formula; space group; system; theory; result
Mg2CdZn2Se5; Imm2; at 300 K; r²SCAN+rVV10; "cubic anharmonic force as a percentage of the harmonic force at classical thermal displacements 22; Γ_4ph as a percentage of Γ_total for heat-carrying phonons 15; wave-like tunneling share of κL in percent 2"
Co3V2O8 (cobalt orthovanadate); Cmc21; at a temperature of 600 K; r²SCAN+U; "cubic anharmonic force as a percentage of the harmonic force at classical thermal displacements 23; Γ_4ph as a percentage of Γ_total for heat-carrying phonons 8; wave-like tunneling share of κL in percent 20"
CdHPO3; R-3; at 300 K; DFT-r2SCAN; "cubic anharmonic force as a percentage of the harmonic force at classical thermal displacements 15; Γ_4ph as a percentage of Γ_total for heat-carrying phonons 14; wave-like tunneling share of κL in percent 19"
CeLa3Na4S8; R-3m; at a temperature of 600 K; r²SCAN+rVV10; "cubic anharmonic force as a percentage of the harmonic force at classical thermal displacements 26; Γ_4ph as a percentage of Γ_total for heat-carrying phonons 16"
Ca2Mo3O8; P63mc; at a temperature of 300 K; r²SCAN+U; "cubic anharmonic force as a percentage of the harmonic force at classical thermal displacements 16; Γ_4ph as a percentage of Γ_total for heat-carrying phonons 6; wave-like tunneling share of κL in percent 7"
MgHg2CdSe4; I-42m; at 300 K; r²SCAN+rVV10; "cubic anharmonic force as a percentage of the harmonic force at classical thermal displacements 26; Γ_4ph as a percentage of Γ_total for heat-carrying phonons 44; wave-like tunneling share of κL in percent 21"
CoGeO6Ru; P-31c; at a temperature of 600 K; r²SCAN+U; "cubic anharmonic force as a percentage of the harmonic force at classical thermal displacements 21; Γ_4ph as a percentage of Γ_total for heat-carrying phonons 7; wave-like tunneling share of κL in percent 12"
BaSn2S3; P21/m; at 300 K; r²SCAN+rVV10; "cubic anharmonic force as a percentage of the harmonic force at classical thermal displacements 22; Γ_4ph as a percentage of Γ_total for heat-carrying phonons 11; wave-like tunneling share of κL in percent 23"
MgIn2VO6; P1; at 600 K; r²SCAN+U; "cubic anharmonic force as a percentage of the harmonic force at classical thermal displacements 22; Γ_4ph as a percentage of Γ_total for heat-carrying phonons 9; wave-like tunneling share of κL in percent 16"
CuF8Zn2; C2/m; at a temperature of 300 K; DFT-r2SCAN; "cubic anharmonic force as a percentage of the harmonic force at classical thermal displacements 21; Γ_4ph as a percentage of Γ_total for heat-carrying phonons 23; wave-like tunneling share of κL in percent 19"
B20 CoSi; P213; at 600 K; DFT-r2SCAN; "cubic anharmonic force as a percentage of the harmonic force at classical thermal displacements 19; Γ_4ph as a percentage of Γ_total for heat-carrying phonons 7; wave-like tunneling share of κL in percent 4"
kesterite Cu2ZnSnSe4; I-4; at 300 K; DFT-r2SCAN; "cubic anharmonic force as a percentage of the harmonic force at classical thermal displacements 22; Γ_4ph as a percentage of Γ_total for heat-carrying phonons 17; wave-like tunneling share of κL in percent 2"
AgO8ScTe2; Cmmm; at a temperature of 300 K; DFT-r2SCAN; "cubic anharmonic force as a percentage of the harmonic force at classical thermal displacements 16; Γ_4ph as a percentage of Γ_total for heat-carrying phonons 8; wave-like tunneling share of κL in percent 6"
HfSeS; P3m1; at 300 K; r²SCAN+rVV10; "cubic anharmonic force as a percentage of the harmonic force at classical thermal displacements 17; Γ_4ph as a percentage of Γ_total for heat-carrying phonons 7; wave-like tunneling share of κL in percent 0.00"
Cl2LaO2U; P4mm; at a temperature of 300 K; r²SCAN+U; "cubic anharmonic force as a percentage of the harmonic force at classical thermal displacements 14; Γ_4ph as a percentage of Γ_total for heat-carrying phonons 8; wave-like tunneling share of κL in percent 5"
RbScO2; P63/mmc; at 600 K; DFT-r2SCAN; "cubic anharmonic force as a percentage of the harmonic force at classical thermal displacements 21; Γ_4ph as a percentage of Γ_total for heat-carrying phonons 15; wave-like tunneling share of κL in percent 8"
NaCl-type gallium(II) telluride; -; at a temperature of 300 K; DFT-r2SCAN; "cubic anharmonic force as a percentage of the harmonic force at classical thermal displacements 29; Γ_4ph as a percentage of Γ_total for heat-carrying phonons 31; wave-like tunneling share of κL in percent 5"
BeTe2Zn; Cm; at a temperature of 300 K; r²SCAN+rVV10; "cubic anharmonic force as a percentage of the harmonic force at classical thermal displacements 19; Γ_4ph as a percentage of Γ_total for heat-carrying phonons 10; wave-like tunneling share of κL in percent 0.00"
Zr5Sb3S; P63/mcm; at 300 K; DFT-r2SCAN; "cubic anharmonic force as a percentage of the harmonic force at classical thermal displacements 15; Γ_4ph as a percentage of Γ_total for heat-carrying phonons 11; wave-like tunneling share of κL in percent 7"
Al10O16Zn; R3m; at a temperature of 600 K; DFT-r2SCAN; "cubic anharmonic force as a percentage of the harmonic force at classical thermal displacements 16; Γ_4ph as a percentage of Γ_total for heat-carrying phonons 5; wave-like tunneling share of κL in percent 16"
GaPSZn; R3m; at a temperature of 300 K; DFT-r2SCAN; "cubic anharmonic force as a percentage of the harmonic force at classical thermal displacements 17; Γ_4ph as a percentage of Γ_total for heat-carrying phonons 10; wave-like tunneling share of κL in percent 0.00"
AlPTe4; P-42c; at a temperature of 300 K; r²SCAN+rVV10; "cubic anharmonic force as a percentage of the harmonic force at classical thermal displacements 18; Γ_4ph as a percentage of Γ_total for heat-carrying phonons 12; wave-like tunneling share of κL in percent 13"
O5Sb2V; Pnma; at a temperature of 300 K; r²SCAN+U; "cubic anharmonic force as a percentage of the harmonic force at classical thermal displacements 15; Γ_4ph as a percentage of Γ_total for heat-carrying phonons 17; wave-like tunneling share of κL in percent 10"
Be3P2; P42/nmc; at 300 K; DFT-r2SCAN; "cubic anharmonic force as a percentage of the harmonic force at classical thermal displacements 21; Γ_4ph as a percentage of Γ_total for heat-carrying phonons 7; wave-like tunneling share of κL in percent 5"